{"formula": "Rb4ZrTiBi4", "sg": "I222", "xc": "hybrid DFT (HSE06)", "formation energy [eV per atom]": -0.41}
{"formula": "SnTi2Se6", "sg": "No. 12", "xc": "rev-vdW-DF2", "formation energy [eV per atom]": -0.83}
{"formula": "MoNb2N3", "sg": "No. 139", "xc": "DFT (PBEsol)", "formation energy [eV per atom]": -0.90}
{"formula": "GaIrLaSi", "sg": "No. 63", "xc": "DFT (PBEsol)", "formation energy [eV per atom]": -0.89}
{"formula": "Ta5In11", "sg": "P4mm", "xc": "DFT (PBEsol)", "formation energy [eV per atom]": 0.24}
{"formula": "PtTi3S8", "sg": "No. 166", "xc": "r²SCAN+D3(BJ)", "formation energy [eV per atom]": -1.25}
{"formula": "CuAuMn2N", "sg": "No. 123", "xc": "hybrid DFT (HSE06)", "remark": "doubtful: it includes the strain energy of another functional's geometry", "formation energy [eV per atom]": -0.19}
{"formula": "DyCu3B2", "sg": "P6/mmm", "xc": "DFT (r2SCAN)", "formation energy [eV per atom]": 0.05}
{"formula": "Sn8Ni7Cu", "sg": "No. 164", "xc": "DFT (PBEsol)", "formation energy [eV per atom]": -0.28}
{"formula": "W2Sc2BC2", "sg": "No. 1", "xc": "r²SCAN+SOC", "remark": "doubtful: it includes the strain energy of another functional's geometry", "formation energy [eV per atom]": -0.43}
{"formula": "Al9NiRu2Nb4", "sg": "No. 99", "xc": "revTPSS", "remark": "doubtful: it includes the strain energy of another functional's geometry", "formation energy [eV per atom]": -0.30}
{"formula": "silica", "sg": "No. 12", "xc": "DFT (r2SCAN)", "formation energy [eV per atom]": -2.86, "experiment": "SiO2 (cristobalite): formation enthalpy -909.5 kJ/mol, or -3.142 eV/atom (298 K)"}
{"formula": "PdPt7", "sg": "No. 225", "xc": "DFT (r2SCAN)", "formation energy [eV per atom]": -0.01}
{"formula": "RuTe5", "sg": "No. 65", "xc": "DFT (r2SCAN)", "formation energy [eV per atom]": 0.05}
{"formula": "tantalum ditelluride", "sg": "No. 166", "xc": "DFT (LDA)", "remark": "doubtful: it includes the strain energy of another functional's geometry", "formation energy [eV per atom]": -0.27}
{"formula": "Sr3CdO4", "sg": "Pm-3m", "xc": "DFT (PBEsol)", "formation energy [eV per atom]": -2.37}
{"formula": "Ga3B3As4P2", "sg": "No. 156", "xc": "r²SCAN+D3(BJ)", "remark": "doubtful: it includes the strain energy of another functional's geometry", "formation energy [eV per atom]": -0.08}
{"formula": "Os7W6", "sg": "No. 166", "xc": "DFT (PBEsol)", "formation energy [eV per atom]": 0.21}
{"formula": "In3Mn2", "sg": "No. 83", "xc": "DFT (r2SCAN)", "remark": "not the ground state", "formation energy [eV per atom]": 0.03}
{"formula": "ZnCd4O5", "sg": "No. 160", "xc": "DFT (r2SCAN)", "formation energy [eV per atom]": -1.23}
{"formula": "PtCaSb2", "sg": "No. 129", "xc": "hybrid DFT (HSE06)", "remark": "doubtful: it includes the strain energy of another functional's geometry", "formation energy [eV per atom]": -0.73}
{"formula": "Pt4TaLa2Si3", "sg": "No. 115", "xc": "vdW-DF3-opt2", "formation energy [eV per atom]": -0.98}
{"formula": "Ga2IrO6", "sg": "No. 58", "xc": "MS0", "remark": "doubtful: it includes the strain energy of another functional's geometry", "formation energy [eV per atom]": -1.28}
{"formula": "CuCoAs", "sg": "No. 216", "xc": "DFT (LDA)", "formation energy [eV per atom]": 0.03}